optB88-vdW//rev-vdW-DF2 predicts that the reaction Al(N(CH3)2)2(Cp)* → Al(N(CH3)2)2* + (Cp)* on Al-terminated RuAl(100) (remark: the same calculation in rev-vdW-DF2 missed its lab check; an adsorbate's ring lies on the surface, and has nearly left its metal) has an intrinsic activation energy of the surface step, from the adsorbed reactant of 0.45 eV. rev-vdW-DF2 gives the elementary step CH₃OH* → CH₃O* + H* on EtCp-covered Mo(110) (2.3 EtCp nm⁻²) (supercell area of 1.75 nm²) (remark: this method missed its lab check on clean surfaces' barriers) an intrinsic activation energy of the surface step, from the adsorbed reactant of 0.38 eV, a reverse activation energy relative to the separately adsorbed products of 1.87 eV and an E_a,app (from the gas-phase reactant) of -0.10 eV. RPBE//rev-vdW-DF2 predicts that the reaction N2O* → N2* + O* on Ru(0001) precovered with 5.9 Cl per nm² (1.02 nm² cell) (remark: the saddle is mainly another motion than the bond's breaking) has an intrinsic activation energy of the surface step, from the adsorbed reactant of 1.06 eV, a reverse activation energy relative to the separately adsorbed products of 3.64 eV, an E_a,app (from the gas-phase reactant) of 0.90 eV and a TS energy shift, covered minus clean surface, gas-referenced of 1.02 eV. rev-vdW-DF2 predicts that the reaction CH3O* → HCHO* + H* on Al-terminated Ni2Al3(10-11) (remark: this method missed its lab check; the saddle is mainly another motion than the bond's breaking) has an intrinsic activation energy of the surface step, from the adsorbed reactant of 1.63 eV. optB88-vdW//rev-vdW-DF2 predicts that the dissociation of adsorbed CH₂CHCHCH₂ into adsorbed CH₂CHCHCH and H on Ir(100) (remark: the same calculation in rev-vdW-DF2 missed its lab check) has an intrinsic activation energy of the surface step, from the adsorbed reactant of 0.48 eV and an E_a,app (from the gas-phase reactant) of -2.46 eV. optB88-vdW//rev-vdW-DF2 predicts that the elementary step CH₃CNCH(CH₂)CH₂* + * → CH₂CH(CH₂)N* + CH₃C* on Al-terminated NiAl(100) (remark: the same calculation in rev-vdW-DF2 missed its lab check) has an intrinsic activation energy of the surface step, from the adsorbed reactant of 0.53 eV. rev-vdW-DF2 gives the reaction AlH(CH3)2* → AlH(CH3)* + CH3* on Al-terminated θ-CuAl2(001) precovered with 1.1 iPr-amd per nm² (1.83 nm² cell, iPr-amd: N,N'-diisopropylacetamidinate) (remark: this method missed its lab check on clean surfaces' barriers) an intrinsic activation energy of the surface step, from the adsorbed reactant of 0.20 eV, a reverse activation energy relative to the separately adsorbed products of 0.26 eV and an E_a,app (from the gas-phase reactant) of -1.35 eV. RPBE//rev-vdW-DF2 predicts that the reaction Si3H8* → SiH3SiH2* + SiH3* on Si-terminated CoSi2(111) precovered with 0.7 iPr-dad per nm² (1.49 nm² cell, iPr-dad: 1,4-diisopropyl-1,4-diazabutadiene) (remark: the reactant is unbound in this method, so this means little) has an intrinsic activation energy of the surface step, from the adsorbed reactant of 1.06 eV. optB88-vdW//rev-vdW-DF2 gives the elementary step N₂H₄* → 2NH₂* on the Rh(100) surface (remark: the same calculation in rev-vdW-DF2 missed its lab check) an intrinsic activation energy of the surface step, from the adsorbed reactant of 0.37 eV and an E_a,app (from the gas-phase reactant) of -1.29 eV. rev-vdW-DF2 gives the TiSi₂(111) surface reaction SiH₂I₂* → SiHI₂* + H* (C54 structure, Si-terminated slab, 10.3 at./nm² of preadsorbed Cl) (supercell area of 1.36 nm²) (remark: this method missed its lab check on clean surfaces' barriers; the surface itself rearranges; the layer rearranges into a lower form than its reference; the layer has a lower arrangement that the search missed; counts from the reactant's rearranged layer; may include a further rebuilding of the surface; the barrier may be too low, as DFT didn't follow the whole path) an intrinsic activation energy of the surface step, from the adsorbed reactant of 1.55 eV. rev-vdW-DF2 predicts that the reaction Hf(CpH)(NH2)* → Hf(CpH)* + NH2* on Hf/N-terminated HfN(100) (remark: this method missed its lab check) has an intrinsic activation energy of the surface step, from the adsorbed reactant of 1.21 eV.